DFT results

P at the Σ11 (113)[1-10] symmetric tilt grain boundary in fcc Ir, 1.17 solute atoms per nm²; r2SCAN (remark: this method missed its lab check); segregation energy from its most stable site in bulk Ir (negative if bound) (most stable site): -0.98 eV